DFT results

1. BrCo2Na5S4 [Imm2], S-site Sb, 1 in 12: DFT (r2SCAN) net spin magnetisation per cell 1 Bohr magnetons, largest single-site spin moment (m_max) 2.326 Bohr magnetons
2. B4UW [Cmmm], neutral O interstitial, 24-atom cell: hybrid DFT (HSE06) (remark: doubtful) net spin magnetisation per cell 5.889 Bohr magnetons
3. Mg2N2Sr [P4mm], N-site Si (site 2 of 2), 1 in 16: DFT (PBEsol) net spin magnetisation per cell 0.998 Bohr magnetons, largest single-site spin moment (m_max) 0.163 Bohr magnetons
4. Sr2CoReO6 [P21/c], neutral Re vacancy, 40-atom cell: DFT (PBEsol) (remark: not the ground state; doubtful: the moment doesn't fit the electron count, so bands are partly filled on this k-mesh) net spin magnetisation per cell 7.178 Bohr magnetons, largest single-site spin moment (m_max) 1.715 Bohr magnetons